a (010)-oriented AlNiPt2Co2 surface [C2/m, monoclinic] (t_film = 7.4 Å) was studied in MS-B86bl (remark: doubtful: it includes the strain energy of another functional's geometry), where its γ_surf equals 2.0 J/m².
Within rev-vdW-DF2, the (100) surface of CdHg2STe2 [Imm2] (8.9 Å film) (remark: doubtful: it includes the strain energy of another functional's geometry) is found to have a γ_surf of 0.3 J/m².